First-principles data

At the rev-vdW-DF2 level, a 2-atom Mn cluster on 4H-SiC(0001), with one H on each top Si atom (lowest form found, including any reaction with the surface) (remark: the same calculation in r2SCAN+rVV10 missed its lab check; it reacts with the surface, and a lower structure may well be missing) shows a per-atom dissociation energy of the supported cluster into isolated adatoms of 0.72 eV and a per-atom atomization energy of the supported cluster, to free atoms and the bare surface of 1.48 eV.
According to PBEsol, the m-ZrO2(-111)-supported Ir_2 cluster (bare support) (lowest-lying isomer found, unreacted with the support) (remark: the same calculation in r2SCAN+rVV10 missed its lab check; rests on an intact structure that is metastable against reacting with the surface) has a per-atom dissociation energy of the supported cluster into isolated adatoms of 1.08 eV, a detachment energy of one atom to an isolated adatom of 2.16 eV, a formation energy per metal atom (reference: bulk metal) of 3.50 eV and a per-atom atomization energy of the supported cluster, to free atoms and the bare surface of 4.87 eV.
At the RPBE level, Pt(111)-supported Mg2 cluster (lowest-lying isomer found, unreacted with the support) (remark: the same calculation in r2SCAN+rVV10 missed its lab check) shows a per-atom dissociation energy of the supported cluster into isolated adatoms of -0.12 eV, a detachment energy of one atom to an isolated adatom of -0.24 eV, a formation energy per metal atom (reference: bulk metal) of -1.20 eV and a per-atom atomization energy of the supported cluster, to free atoms and the bare surface of 2.54 eV.
According to RPBE, a 2-atom Zn cluster on bare ZrN(100) (lowest form found, unreacted with the surface) (remark: the same calculation in r2SCAN+rVV10 missed its lab check) has a per-atom dissociation energy of the supported cluster into isolated adatoms of 0.09 eV, a detachment energy of one atom to an isolated adatom of 0.18 eV, a formation energy per metal atom (reference: bulk metal) of 0.52 eV and a per-atom atomization energy of the supported cluster, to free atoms and the bare surface of 0.22 eV.
According to PBEsol, an adsorbed W cluster of 4 atoms on alpha-cristobalite SiO2 (101) having 4.9 Si-H sites per nm² (lowest-lying isomer found, unreacted with the support) (remark: the same calculation in r2SCAN+rVV10 missed its lab check; rests on an intact structure that is metastable against reacting with the surface) has a per-atom dissociation energy of the supported cluster into isolated adatoms of 4.08 eV, a formation energy per metal atom (reference: bulk metal) of 4.56 eV and a per-atom atomization energy of the supported cluster, to free atoms and the bare surface of 4.59 eV.
According to rev-vdW-DF2, the clean AlN(10-10) surface with an adsorbed Co_5 cluster (lowest-lying isomer found, unreacted with the support) (remark: the same calculation in r2SCAN+rVV10 missed its lab check) has a per-atom dissociation energy of the supported cluster into isolated adatoms of 0.99 eV, a detachment energy of one atom to an isolated adatom of 1.88 eV, a formation energy per metal atom (reference: bulk metal) of 1.37 eV, a per-atom atomization energy of the supported cluster, to free atoms and the bare surface of 3.80 eV and a ΔE of fission into supported clusters of size 3 and 2 of 1.56 eV.
According to RPBE, the clean RuAl(110) surface with an adsorbed Mn_5 cluster (lowest-lying isomer found, unreacted with the support) (remark: the same calculation in r2SCAN+rVV10 missed its lab check) has a per-atom dissociation energy of the supported cluster into isolated adatoms of 0.13 eV, a per-atom atomization energy of the supported cluster, to free atoms and the bare surface of 3.09 eV and a ΔE of fission into supported clusters of size 3 and 2 of 0.24 eV.
According to PBEsol, Bi_5 on single-layer MoTe2 (lowest-lying isomer found, unreacted with the support) (remark: the same calculation in r2SCAN+rVV10 missed its lab check) has a per-atom dissociation energy of the supported cluster into isolated adatoms of 1.93 eV, a detachment energy of one atom to an isolated adatom of 1.55 eV, a per-atom atomization energy of the supported cluster, to free atoms and the bare surface of 2.39 eV and a ΔE of fission into supported clusters of size 3 and 2 of 2.37 eV.
According to PBEsol, a supported 3-atom Zn cluster on hydroxylated m-HfO2(-111) bearing 2.3 terminal and 2.3 bridging OH groups per square nanometre (lowest-lying isomer found, unreacted with the support) (remark: the same calculation in r2SCAN+rVV10 missed its lab check) has a per-atom dissociation energy of the supported cluster into isolated adatoms of 0.11 eV, a detachment energy of one atom to an isolated adatom of 0.20 eV, a formation energy per metal atom (reference: bulk metal) of 1.15 eV and a per-atom atomization energy of the supported cluster, to free atoms and the bare surface of 0.43 eV.
According to rev-vdW-DF2, a 6-atom Mn cluster on the β-Si3N4(10-10) surface with NH2 and NH groups at 4.5 and 4.5 per nm², respectively (lowest-lying isomer found, unreacted with the support) (remark: the same calculation in r2SCAN+rVV10 missed its lab check; its magnetic state differs between methods) has a per-atom dissociation energy of the supported cluster into isolated adatoms of 1.37 eV, a detachment energy of one atom to an isolated adatom of 2.67 eV, a per-atom atomization energy of the supported cluster, to free atoms and the bare surface of 1.98 eV and a ΔE of fission into supported clusters of size 3 and 3 of 3.88 eV.
At the rev-vdW-DF2 level, Ni_5 on fully CH3-terminated Si(111) (one CH3 on each top Si atom) (lowest-lying isomer found, unreacted with the support) (remark: the same calculation in r2SCAN+rVV10 missed its lab check; an atom lies within the surface; the lowest form lies wholly beneath the top layer; a larger cell may hold a lower, longer shape) shows a per-atom dissociation energy of the supported cluster into isolated adatoms of 0.29 eV, a detachment energy of one atom to an isolated adatom of 0.30 eV, a formation energy per metal atom (reference: bulk metal) of 0.52 eV and a ΔE of fission into supported clusters of size 3 and 2 of 0.85 eV.
At the PBEsol level, the clean GaAs(110) surface with an adsorbed Mo_2 cluster (putative global minimum, including any reaction with the surface) (remark: the same calculation in r2SCAN+rVV10 missed its lab check; may include a change of the surface itself; an atom lies within the surface; it reacts with the surface, and a lower structure may well be missing) shows a per-atom dissociation energy of the supported cluster into isolated adatoms of 0.68 eV.
According to PBEsol, a 4-atom Mn cluster on bare GaN(10-10) (lowest form found, unreacted with the surface) (remark: the same calculation in r2SCAN+rVV10 missed its lab check; the intact adatom is only metastable; a much lower form may have been missed; the flat form isn't level) has a per-atom dissociation energy of the supported cluster into isolated adatoms of 0.55 eV and a detachment energy of one atom to an isolated adatom of 1.44 eV.
According to r2SCAN+rVV10, a 6-atom Mg cluster on bare TiN(100) (lowest form found, unreacted with the surface) (remark: this method missed its lab check; a larger cell may hold a lower, longer shape) has a per-atom dissociation energy of the supported cluster into isolated adatoms of 0.65 eV, a detachment energy of one atom to an isolated adatom of 0.76 eV, a formation energy per metal atom (reference: bulk metal) of 0.34 eV, a per-atom atomization energy of the supported cluster, to free atoms and the bare surface of 1.48 eV, a ΔE of fission into supported clusters of size 4 and 2 of 0.80 eV and a ΔE of fission into supported clusters of size 3 and 3 of 1.14 eV.
At the r2SCAN+rVV10 level, Rh(111)-supported Ta3 cluster (lowest-lying isomer found, unreacted with the support) (remark: this method missed its lab check; the slab's magnetism may be an artefact) shows a per-atom dissociation energy of the supported cluster into isolated adatoms of -0.28 eV, a detachment energy of one atom to an isolated adatom of -0.43 eV, a formation energy per metal atom (reference: bulk metal) of 0.50 eV and a per-atom atomization energy of the supported cluster, to free atoms and the bare surface of 7.80 eV.
According to r2SCAN+rVV10, a 5-atom Au cluster on monolayer 1T-PtSe2 (lowest form found, unreacted with the surface) (remark: this method missed its lab check; the flat form isn't level) has a per-atom dissociation energy of the supported cluster into isolated adatoms of 0.94 eV, a detachment energy of one atom to an isolated adatom of 1.36 eV, a formation energy per metal atom (reference: bulk metal) of 1.32 eV, a per-atom atomization energy of the supported cluster, to free atoms and the bare surface of 2.50 eV and a ΔE of fission into supported clusters of size 3 and 2 of 1.57 eV.
At the PBEsol level, a 4-atom Zn cluster on monolayer MoS2 (lowest form found, unreacted with the surface) (remark: the same calculation in r2SCAN+rVV10 missed its lab check) shows a per-atom dissociation energy of the supported cluster into isolated adatoms of 0.34 eV, a detachment energy of one atom to an isolated adatom of 0.44 eV, a formation energy per metal atom (reference: bulk metal) of 1.09 eV, a per-atom atomization energy of the supported cluster, to free atoms and the bare surface of 0.49 eV and a ΔE of fission into supported clusters of size 2 and 2 of 0.78 eV.
According to PBEsol, a 3-atom Ti nanocluster on Mo(110) with O occupying threefold hollows in a (2×1) superstructure at 50% of a monolayer (putative global minimum, including any reaction with the surface) (remark: the same calculation in r2SCAN+rVV10 missed its lab check; it reacts with the surface, and a lower structure may well be missing) has a per-atom dissociation energy of the supported cluster into isolated adatoms of 0.89 eV, a formation energy per metal atom (reference: bulk metal) of -0.97 eV and a per-atom atomization energy of the supported cluster, to free atoms and the bare surface of 6.79 eV.
According to PBEsol, Co_2 cluster on the bare (0001) surface of hexagonal La2O3 (lowest-lying isomer found, unreacted with the support) (remark: the same calculation in r2SCAN+rVV10 missed its lab check) has a per-atom dissociation energy of the supported cluster into isolated adatoms of 1.33 eV, a detachment energy of one atom to an isolated adatom of 2.66 eV, a formation energy per metal atom (reference: bulk metal) of 2.76 eV and a per-atom atomization energy of the supported cluster, to free atoms and the bare surface of 3.06 eV.
According to r2SCAN+rVV10, Ag(111)-supported Sn4 cluster (lowest-lying isomer found, unreacted with the support) (remark: this method missed its lab check) has a per-atom dissociation energy of the supported cluster into isolated adatoms of 0.62 eV, a detachment energy of one atom to an isolated adatom of 0.78 eV, a per-atom atomization energy of the supported cluster, to free atoms and the bare surface of 3.59 eV and a ΔE of fission into supported clusters of size 2 and 2 of 0.99 eV.
At the HSE06+D3(BJ)//r2SCAN+rVV10 level, a 6-atom Nb cluster on bare wurtzite ZnO(10-10) (lowest form found, unreacted with the surface) (remark: the same calculation in r2SCAN+rVV10 missed its lab check; a larger cell may hold a lower, longer shape; rests on an intact structure that is metastable against reacting with the surface; the flat form isn't level) shows a per-atom dissociation energy of the supported cluster into isolated adatoms of 1.64 eV, a per-atom atomization energy of the supported cluster, to free atoms and the bare surface of 4.92 eV and a ΔE of fission into supported clusters of size 4 and 2 of 2.10 eV.
At the RPBE level, In_4 cluster on uncovered β-Mo2N(001) (lowest-lying isomer found, unreacted with the support) (remark: the same calculation in r2SCAN+rVV10 missed its lab check) shows a per-atom dissociation energy of the supported cluster into isolated adatoms of 0.12 eV, a detachment energy of one atom to an isolated adatom of 0.18 eV, a per-atom atomization energy of the supported cluster, to free atoms and the bare surface of 2.30 eV and a ΔE of fission into supported clusters of size 2 and 2 of 0.48 eV.
According to RPBE, Ti(0001)-supported Mg3 cluster (lowest-lying isomer found, unreacted with the support) (remark: the same calculation in r2SCAN+rVV10 missed its lab check; the slab's magnetism may be an artefact) has a per-atom dissociation energy of the supported cluster into isolated adatoms of -0.01 eV, a detachment energy of one atom to an isolated adatom of 0.02 eV, a formation energy per metal atom (reference: bulk metal) of -0.29 eV and a per-atom atomization energy of the supported cluster, to free atoms and the bare surface of 1.63 eV.
At the PBEsol level, a cluster of 5 Re atoms on graphene (lowest-lying isomer found, unreacted with the support) (remark: the same calculation in r2SCAN+rVV10 missed its lab check) shows a per-atom dissociation energy of the supported cluster into isolated adatoms of 4.16 eV and a detachment energy of one atom to an isolated adatom of 5.59 eV.